First-principles data

PBEsol on HSE06 geometries run on wurtzite gallium mononitride, In atom occupying a Ga lattice site neighboring a Ga vacancy, charge -1, spin 1, about Cs symmetry, nucleus: Ga with 4 N at 1.92 to 1.95 Å, 1.92 Å from the atom with the most spin, mean of 2 alike finished: quadrupole coupling eQVzz/h of ⁶⁹Ga = 11.4 MHz, net spin on the atom (in its Voronoi cell) = -0.002 electrons
HSE06 ΔSCF on r2SCAN+rVV10 geometries run on chlorinated rutile TiO2(110), with 2.6 terminal Cl and 2.6 bridging Cl per nm², F atom (bonded to 2 Ti of the surface) of reacted F2 (split into 2 × F (on Ti)), coverage 0.87 per nm² (remark: not checked against measurements; other products may be lower) finished: core-level F 1s binding-energy shift (relative to F bonded to F in gaseous F2) = -5.55 eV
r2SCAN+rVV10 run on (11-20)-oriented 4H-SiC with an otherwise H-saturated surface, reaction F* + H* → HF(g) (recombinative desorption) at two bonded surface atoms (Si-F and C-H), periodic cell with a 1.07 nm² cross section (remark: not checked against measurements) finished: reaction energy (to the separated products) = 4.56 eV, reaction energy (to the adsorbed products, before desorption) = 3.93 eV, desorption energy of the gaseous product = 0.63 eV
RPBE//rev-vdW-DF2 run on elementary step Si3H8* → SiH3SiHSiH3* + H* on CoSi(100) (Co/Si termination, CH2CHCH2 precoverage 3.4 nm⁻²), simulation cell of 1.17 nm² in the surface plane (remark: the layer rearranges into a higher form than its reference, and a lower one may exist; it may split as it lands; the reactant is unbound in this method, so this means little) finished: activation barrier from the adsorbed reactant = 0.44 eV
LAK on r2SCAN geometries run on F-43m BP containing 6.7×10²⁰ cm⁻³ of Be_B defects (1.56% of B sites), periodic charge-neutral doping, pristine r2SCAN lattice constants, SOC not included (remark: the same calculation in HSE06 missed its lab check) finished: calculated change in the band gap (undoped host with as many holes in jellium) = 0.010 eV, optical effective mass (undoped host with as many holes in jellium) = 0.399 m_e, unscreened plasma energy (undoped host with as many holes in jellium) = 1.52 eV
DLPNO-CCSD(T)/CBS//B3LYP-D4 plus ωB97M-V/SMD solvation run on the aqueous cleavage of the Si-Si bond of SiH2(OH)-SiH3 (a cluster model of silicon) by HF2⁻ with NH4⁺, 3 further explicit waters, etchant at 1 mol/L, its parts already together, associative path (remark: this method missed its lab check; the change with temperature is unreliable; rough, as its top isn't a saddle) finished: log10 of the Eyring rate per bond in s⁻¹ (80 °C, 1 mol/L of preassociated etchant) = -0.4
LAK on r2SCAN geometries run on amorphous In-Ga-Zn oxide (In:Ga:Zn = 1:3:2), In atom (bonded to 4 O and 1 H; to 5 O without the defect; 1.95 Å from the defect) at an O vacancy holding one H (charge +1; as H on metal; the missing O was bonded to 2 In and 1 Ga; nearest metals In at 1.9 Å, In at 2.1 Å, Ga at 2.8 Å, Zn at 3.3 Å and Ga at 3.4 Å) (remark: such values missed their lab check, which had only other elements; a learned potential made the glass) finished: quadrupole coupling C_Q of ¹¹⁵In = 297 MHz
RPBE//r2SCAN+rVV10 run on clean β-Si3N4(10-10) surface, etch step CH2F2(g) → CH2F (on 1 N) + F (on 1 Si), with the surface's N-Si parted (CH2F2 breaking its C-F bond), periodic slab with a lateral area of 1.32 nm² (remark: not checked against measurements) finished: reaction energy (from the separated reactants to the product) = -3.92 eV
PBEsol on HSE06 geometries run on HfSiO4 (I41/amd), F on O's site next to Si on Hf's site, charge +2, spin 1/2, about C1 symmetry, nucleus: Hf with 8 O at 2.05 to 2.56 Å, 2.15 Å from the atom with the most spin finished: net spin on the atom (in its Voronoi cell) = -0.008 electrons
optB88-vdW//rev-vdW-DF2 run on CuCp adsorbed on Al/Cu-terminated θ-CuAl2(101) (remark: the same calculation in rev-vdW-DF2 missed its lab check) finished: formation energy (against Cu(s), CH4(g) and H2(g)) = 5.10 eV
PBEsol run on amorphous Ta2O5 with 4.7 OH/nm², band of the Ta-O stretch of OH bonded to Ta (the lower in wavenumber of 2 such; one mode per cell), lateral cell size 1.3 nm² (remark: not checked against measurements; one small patch, and a learned potential made the glass; less sure, as it couples to atoms that were held; rough, from few k-points) finished: infrared intensity (per cell, summed over both in-plane directions) = 30 km/mol
RPBE//rev-vdW-DF2 run on the reaction HI* → H* + I* on Si-terminated Mo3Si(110) precovered with 6.7 I per nm², 1.35 nm² cell (remark: not checked against measurements) finished: reaction energy (each species adsorbed separately) = 0.40 eV
LAK on r2SCAN geometries run on a-Ga-Zn-O (cation ratio Ga:Zn = 5:1), H atom (neighbours Ga at 1.54 Å (which has 3 O); nearest O at 2.61 and 2.86 Å) at an O vacancy holding one H (charge -1; as H on metal; the missing O was bonded to 3 Ga; nearest metals Ga at 1.8 Å, Ga at 1.8 Å, Ga at 1.9 Å, Zn at 3.6 Å and Ga at 3.6 Å) (remark: such values missed their lab check, which had only other elements; a learned potential made the glass; metals trap two of the electrons) finished: quadrupole coupling C_Q of ²H = 0.083 MHz, field-gradient asymmetry η = 0.09
r2SCAN+rVV10 run on wurtzite AlN(0001) thin film sandwiched between WSi2(110) electrodes under short-circuit conditions, 8 cation planes thick, tetragonal WSi2 strained to fit the film, abrupt single-domain model, polarized from bottom to top, with one N vacancy in the outermost layer at the top interface, one per 75 Å², neutral cell, planes counted from the interface that the polarization points away from (remark: not checked against measurements; an electrode reconstructed) finished: mean cation Bader charge in cation plane 7 = 2.32 e, mean cation Bader charge in cation plane 8 = 2.10 e
PBEsol ΔSCF on r2SCAN+rVV10 geometries run on bare Ir(111) surface, O atom (in C2CoNO3; bonded to N) of reacted Co(CO)3(NO) (split into C2CoNO3 (on Ir) and CO (on Ir)), coverage = 0.98/nm2 (remark: not checked against measurements; other products may be lower) finished: core-level O 1s binding-energy shift (relative to O bonded to N in gaseous Co(CO)3(NO), after adding the adsorbate-free surface's work function) = -3.30 eV
r2SCAN+rVV10 run on α-cristobalite SiO2(101) with 4.9 single silanols per nm², band of the Zn-O stretch of O bonded to Hf and Zn (the higher in wavenumber of 2 such; one mode per cell) at the reacting site after the step Hf-O-H* + ZnEt2 → Hf-O-ZnEt* + C2H6 (earlier: HfCl4 binds at O-H and loses Cl as HCl, then H2O replaces the grafted group's Cl with OH, releasing HCl (three times)), 1.6 nm² cell (remark: such values missed their lab check in r2SCAN+rVV10; the product may have lower forms; less sure, as it couples to atoms that were held) finished: harmonic wavenumber = 610 cm-1, harmonic wavenumber with D in place of H = 583 cm-1
rev-vdW-DF2 run on CHCHCH on nickel-terminated δ-Ni2Si(100) (axes b < a < c) with a pre-existing silicon coverage of 15.3 atoms per nm², simulation cell of 1.05 nm² in the surface plane finished: shortest bond from adsorbate C to surface Si = 1.86 Å, longest C-H bond length within the adsorbate = 1.11 Å, longest C-C bond length within the adsorbate = 1.47 Å
r2SCAN with HSE06 band edges run on cubic ordered Ga0.75Al0.25P (No. 215), Re atom occupying an Al lattice site, ordered phase of the alloy, optimal growth conditions for incorporation, chemical potentials of -0.13 eV (Re) and -0.83 eV (Al) relative to their elemental references (remark: the defect may not keep this charge in a larger cell; not checked against measurements) finished: formation energy with Fermi level at valence band top (charge +3) = 2.25 eV
transition-state theory with Eckart tunneling on ωB97M-V//ωB97X-D3(BJ) run on gas-phase abstraction from SiH2I2 by atomic bromine to form SiHI2 and HBr (remark: overstated, as the saddle lies below the reactants) finished: log10 of the rate constant in cm³ molecule⁻¹ s⁻¹ (100 °C, high-pressure limit) = -11.8, log10 of the rate constant in cm³ molecule⁻¹ s⁻¹ (200 °C, high-pressure limit) = -11.7, log10 of the rate constant in cm³ molecule⁻¹ s⁻¹ (300 °C, high-pressure limit) = -11.6, log10 of the rate constant in cm³ molecule⁻¹ s⁻¹ (400 °C, high-pressure limit) = -11.5
RPBE on r2SCAN geometries run on hexagonal AlTa2C (No. 194), vacancy-assisted Si migration, substituting for Al, as a complex with a vacant Al site (remark: not checked against measurements) finished: solute-vacancy binding energy (positive if they attract) = 0.18 eV
LAK + Landauer transport run on asymmetric 48.9° grain boundary (1 -4 0)/(-10 -2 7) (Σ51) in fluorite PtAl2 (remark: the same calculation in r2SCAN missed its lab check on pure metals' clean boundaries) finished: specific resistance = 1.02 fΩ m², mean electron reflection probability (incident from the (1 -4 0) grain) = 48.9 %, mean electron reflection probability (incident from the (-10 -2 7) grain) = 47.8 %, Landauer conductance per area = 0.4741 ×10¹⁵ S/m²
HSE06 run on 2H-moly disulfide (No. 194), C atom occupying a S lattice site neighboring a Se atom occupying a S lattice site, 2H polytype, at the measured lattice, charge 0, C3v symmetry, local vibrational mode: the highest of 3, 2-fold degenerate finished: harmonic wavenumber = 643 cm-1
r2SCAN molecular dynamics run on tungsten(IV) sulfide, PKA on the W sublattice, 2H polytype, 6-fold S-coordinated, 150-atom supercell at 0 K, r2SCAN+rVV10 lattice constants, recoil along [-0.32 1 -0.68 -0.47], 16° from the nearest bond direction, impact parameter 0.7 Å to the S atom 2.3 Å ahead, single trajectory at a 18.8 eV recoil finished: distance of the struck atom from its site (at 92.91 fs) = 2.50 Å, distance of the struck atom from its site (at 139.53 fs) = 3.00 Å, distance of the struck atom from its site (at 213.15 fs) = 3.34 Å, distance of the struck atom from its site (at 314.17 fs) = 3.36 Å, distance of the struck atom from its site (at 473.04 fs) = 2.82 Å, distance of the struck atom from its site (at 706.6 fs) = 3.07 Å
HISS run on V_Si close to the interface between pseudomorphic Ge and Si(001), depth 7.5 Å in Si (interface 1), site coordinated by 4 Si (remark: one site in one model; shallow levels aren't counted) finished: stable charge with the Fermi level at the VBM of Ge = -1 e, stable charge with the Fermi level at the CBM of Ge = -2 e